Simulation summary

Task: estimate the PBE0-D3(BJ)//ωB97X-D3(BJ) result for the reactant-side complex along the gas-phase abstraction path from AlF3 + CH3 to AlF2 + CH3F (doublet) (remark: not checked against measurements).
Answer: 298 K enthalpy referenced to the isolated reactants -48.6 kJ/mol

Task: estimate the PBE0-D3(BJ)//ωB97X-D3(BJ) result for the pre-reactive complex in the gas-phase reaction of MoOF4 with SiH(OSiH3)3 to give MoH(O)F3 and SiF(OSiH3)3 (singlet; second reactant: a molecular model of a hydride; surface modeled: silica) (remark: not checked against measurements).
Answer: 298 K enthalpy referenced to the isolated reactants -50.9 kJ/mol